## bare TiN(100), reaction [C4H9S]* + TiBr4 → Br* + [C4H9S]TiBr3 at a full inhibitor layer of butanethiol (bound by BuSH → C4H9S* + ½ H2; 5.6 per nm²), less one molecule per cell,, 1.78 nm² cell
r2SCAN+rVV10 results
remark: not checked against measurements; from a constrained structure, not a true saddle; the reference layer relaxed to a lower form
TS energy relative to separated reactants: 1.33 eV
Ea from the adsorbed state: 1.82 eV

## non-crystalline HfO2 with 6.7 surface OH groups per square nanometer, tris(methylcyclopentadienyl)yttrium adsorbed on a full inhibitor layer of (dimethylamino)trimethylsilane (bound by SiMe3(NMe2) + H* → SiC3H9* + C2H7N; 2.5 per nm²), less one molecule per cell,, 1.19 nm² cell, gas at 10 Pa
transition-state theory on optB88-vdW//r2SCAN+rVV10 results
remark: not checked against measurements; one patch of a glass that a learned potential made; with estimated vibrations
log10 of the equilibrium fractional coverage by the intact molecule at 250 °C, ignoring reactions: -2.1

## clean (110) facet of W, reaction Ru(acac)3 → Ru(acac)2* + acac* (Ru(acac)3 = tris(acetylacetonato)ruthenium), 1.48 nm² cell
RPBE//r2SCAN+rVV10 results
remark: not checked against measurements; a structure isn't fully relaxed
final-state energy with products adsorbed, relative to reactants at infinite separation: -2.41 eV